{"compound": "Cu₃Al", "space_group": "Pmmn", "system": "vacancy-mediated Al self-diffusion jump, initial and final sites 3.63 Å apart, fractional Δr = (-0.5, -0.5, -0.33), lattice parameter a smaller than b", "method": "r2SCAN", "remark": "not checked against measurements", "forward hop barrier [eV]": 3.15}
{"compound": "Ru", "space_group": "P6₃/mmc", "system": "migration of a substitutional Pt impurity atom into a neighboring V_Ru, 2.7 Å hop along (1, 1, 0) in fractional coordinates", "method": "PBEsol", "remark": "not checked against measurements", "forward hop barrier [eV]": 2.31}